Computed values

Q: What does RPBE + transition-state theory with a kT/h prefactor give for an O vacancy near the interface of amorphous Al2O3 on bixbyite In2O3(001) (4.7 Å into the bixbyite In2O3 from interface 1, total charge 0, reaction: the O vacancy + H2 → 2 H on its cations) (remark: one path at one site in one model; an end point may not be fully relaxed; not checked against measurements)?
A: The log10 of the ZPE-corrected reverse rate constant in s⁻¹ at 125 °C is -0.7 and the log10 of the ZPE-corrected reverse rate constant in s⁻¹ at 400 °C is 5.1.

Q: What does HSE06 on r²SCAN geometries give for a single Cu interstitial in amorphous SiO2 containing one OH group for every six Si atoms (energetically preferred site of each cell, arithmetic mean over cells) (remark: not checked against measurements; the glass is a bond-switching model)?
A: The charge-state transition level (+/2+) referenced to the VBM is 1.39 eV and the charge-state transition level (−/+) referenced to the VBM is 5.04 eV.

Q: What does r2SCAN meta-GGA give for a H_i center in niobium trialuminide (I4/mmm, No. 139) (most favorable position, H surrounded by 1 Nb and 4 Al atoms) (remark: rough, from a coarse k-mesh)?
A: The V_rel is 1.9 Å3.

Task: estimate the LC-ωPBE-D3(BJ)/SMD//B3LYP-D4 result for the breaking of the Si-C bond in a cluster model of SiC or SiCO, Si(CH2SiH3)F2-CH2SiH3, by H2O in the aqueous phase (extra explicit H2O: 3, medium: pure water, mechanism: direct with no adduct) (remark: this method missed its lab check).
Answer: reactant-complex free energy at 25 °C, referenced to the free reactants 25.7 kJ mol⁻¹, Gibbs energy of the transition state relative to the separated reactants (Si-O forms, Si-C breaks and 4 H transfers, 25 °C) 169.8 kJ/mol and relative Gibbs energy of the post-reaction complex (25 °C, separated reactants as zero) -62.9 kJ mol⁻¹

Task: estimate the HSE06 hybrid DFT result for a Ti_Zr center in monoclinic zirconium oxide (charge +1, spin 1/2, about C1 symmetry, nucleus: Ti with 7 O at 1.86 to 2.29 Å, part of the defect, 2.07 Å from the atom with the most spin) (remark: transition-metal guests' couplings missed their lab check; a lower, rearranged state exists; much of the isotropic part may be the PAW potential's error; the orbital term is left out, and may be large).
Answer: smallest-magnitude principal value of the ⁴⁷Ti hyperfine tensor 2.74 MHz, principal value of A(⁴⁷Ti) with the second-largest magnitude 3.41 MHz, largest-magnitude principal value of the ⁴⁷Ti hyperfine tensor 3.61 MHz and core spin-polarisation contribution to the ⁴⁷Ti Fermi contact term -1.76 MHz

Task: estimate the transition-state theory on HSE06-D3(BJ)//r²SCAN+rVV10 result for the reaction [C5H7O2]* + Hf(MeCp)2Me(OMe) → Me* + [C5H7O2]Hf(MeCp)2(OMe) (Hf(MeCp)2Me(OMe) = methoxo(methyl)bis(methylcyclopentadienyl)hafnium) at a full inhibitor layer of acetylacetone (enol) (bound by Hacac + NH2* → C5H7O2* + NH3; 3.4 per nm²), less one molecule per cell, on a-Si3N4 slab terminated by NH2 (4.3 nm⁻²) and NH (4.3 nm⁻²) (in-plane cell area 1.16 nm², pressure of the gas 10 Pa) (remark: not checked against measurements; a higher saddle may lie on the way; an unconfirmed saddle; its edge-sharing tetrahedra may be unusually reactive; one patch of a glass that a learned potential made; the slab has a lower form; with estimated vibrations).
Answer: log k (base 10, k in s⁻¹) for the surface reaction from the adsorbed state at 250 °C -25.1

Task: estimate the B3LYP-D4/C-PCM result for the fifth transition state in the aqueous cleavage of the Si-N bond of Si(NH2)3-NHSiF3 (a cluster model of silicon nitride) by HF with H3O⁺ (3 further explicit waters, etchant at 1 mol/L, its parts already together, associative path; at this point: 2 H transfers).
Answer: Si–N distance to the leaving group 2.046 Å and modulus of the imaginary frequency ωi 963 cm⁻¹

Task: estimate the r2SCAN meta-GGA result for Al (Fm-3m) (under a constant hydrostatic tension of 2 GPa, in tension along [100], other stresses relaxed, stress and strain counted from the hydrostatic state) (remark: not checked against measurements; approximate; only a few wavevectors were tested).
Answer: σ_true at first loss of stability (by phonon softening) 11.0 GPa and nominal tensile strain at the onset of instability 17.8 %